Ag2SiP2 (I-42d) by r2SCAN => ρ_calc 5.40 g/cm^3, decomposition energy ΔEd (compound minus competing phases) 213 meV/atom, cohesive energy 3.34 eV/atom
nickel rhodium vanadium oxide Ni8Rh15VO32 (Cm) by r²SCAN+U => ρ_calc 6.97 g/cm^3, decomposition energy ΔEd (compound minus competing phases) 59 meV/atom
titanium beryllium boride Ti2BeB3 (Pmm2) by r2SCAN => ρ_calc 4.19 g/cm^3, decomposition energy ΔEd (compound minus competing phases) 46 meV/atom, cohesive energy 6.13 eV/atom, total DOS at the Fermi energy 0.25 per eV per atom
Zr3AsTe3 (P6_3/m) by r²SCAN+rVV10 => ρ_calc 6.04 g/cm^3, decomposition energy ΔEd (compound minus competing phases) 16 meV/atom, cohesive energy 5.22 eV/atom, total DOS at the Fermi energy 0.52 per eV per atom
AgGeSiAs3 (Cm) by HSE06 => ρ_calc 5.19 g/cm^3, decomposition energy ΔEd (compound minus competing phases) 74 meV/atom
Ag8Cd15PdAl8O32 (C2) by r2SCAN => ρ_calc 6.17 g/cm^3, decomposition energy ΔEd (compound minus competing phases) 121 meV/atom, cohesive energy 4.12 eV/atom
Mg17CdAl11 intermetallic (Cm) by r2SCAN => ρ_calc 2.37 g/cm^3, decomposition energy ΔEd (compound minus competing phases) 4 meV/atom, cohesive energy 2.42 eV/atom, total DOS at the Fermi energy 0.30 per eV per atom
Bi2AsTe (R-3m) by r²SCAN+rVV10 => ρ_calc 8.69 g/cm^3, decomposition energy ΔEd (compound minus competing phases) 95 meV/atom, cohesive energy 2.71 eV/atom, total DOS at the Fermi energy 0.54 per eV per atom
KW31 intermetallic (Fm-3m), spin polarization neglected by r2SCAN => ρ_calc 18.50 g/cm^3, cohesive energy 7.50 eV/atom, total DOS at the Fermi energy 0.499 per eV per atom
yttrium tantalum oxide Y7Ta3O18 (P-1) by r2SCAN => ρ_calc 6.76 g/cm^3, decomposition energy ΔEd (compound minus competing phases) 30 meV/atom, cohesive energy 7.36 eV/atom
plutonium cobalt boride PuCo2B2 (I4/mmm) by PBEsol => ρ_calc 11.22 g/cm^3, decomposition energy ΔEd (compound minus competing phases) 54 meV/atom, total DOS at the Fermi energy 1.47 per eV per atom
lanthanum magnesium palladium silicide LaMgPdSi2 (I-4m2) by r²SCAN+rVV10 => ρ_calc 5.65 g/cm^3, decomposition energy ΔEd (compound minus competing phases) -19 meV/atom, cohesive energy 4.83 eV/atom, total DOS at the Fermi energy 0.25 per eV per atom
CdAs2O6 (P-31m) by r²SCAN+rVV10 => ρ_calc 6.03 g/cm^3, decomposition energy ΔEd (compound minus competing phases) -79 meV/atom, cohesive energy 4.20 eV/atom
barium strontium cadmium oxide Ba23Sr8CdO32 (P4/mmm) by r²SCAN0 => ρ_calc 5.87 g/cm^3, decomposition energy ΔEd (compound minus competing phases) 50 meV/atom
Mo2NiSb (C2/m) by r2SCAN => ρ_calc 9.77 g/cm^3, decomposition energy ΔEd (compound minus competing phases) 294 meV/atom, cohesive energy 4.45 eV/atom, total DOS at the Fermi energy 0.63 per eV per atom
Co5Fe3(PO4)6 (P-1) by r²SCAN+U => ρ_calc 4.18 g/cm^3, decomposition energy ΔEd (compound minus competing phases) 26 meV/atom
vanadium manganese germanide V6MnGe (Pm-3) by r2SCAN => ρ_calc 6.87 g/cm^3, decomposition energy ΔEd (compound minus competing phases) 28 meV/atom, cohesive energy 4.60 eV/atom, total DOS at the Fermi energy 0.77 per eV per atom
Tl2CdTe2 (Ibam) by r²SCAN+rVV10 => ρ_calc 7.36 g/cm^3, decomposition energy ΔEd (compound minus competing phases) 47 meV/atom, cohesive energy 2.57 eV/atom
Ba2CoTeO6 (C2/m) by r²SCAN+U => ρ_calc 6.63 g/cm^3, decomposition energy ΔEd (compound minus competing phases) -52 meV/atom
ZrPd5Si (P4/mmm) by r2SCAN => ρ_calc 9.85 g/cm^3, decomposition energy ΔEd (compound minus competing phases) -16 meV/atom, cohesive energy 5.19 eV/atom, total DOS at the Fermi energy 0.24 per eV per atom
Lu2CoGa3 intermetallic (P-3m1) by r²SCAN+rVV10 => ρ_calc 9.64 g/cm^3, decomposition energy ΔEd (compound minus competing phases) 17 meV/atom, cohesive energy 4.48 eV/atom, total DOS at the Fermi energy 0.28 per eV per atom
NiRhP (P4/nmm) by r2SCAN => ρ_calc 9.00 g/cm^3, decomposition energy ΔEd (compound minus competing phases) -24 meV/atom, cohesive energy 5.20 eV/atom, total DOS at the Fermi energy 0.12 per eV per atom
niobium nitride Nb4N5 (I4/m) by r²SCAN+rVV10 => ρ_calc 7.28 g/cm^3, decomposition energy ΔEd (compound minus competing phases) 29 meV/atom, cohesive energy 6.97 eV/atom, total DOS at the Fermi energy 0.19 per eV per atom
Mg8Sn8Sb15Se (C2) by HSEsol => ρ_calc 4.73 g/cm^3, decomposition energy ΔEd (compound minus competing phases) 74 meV/atom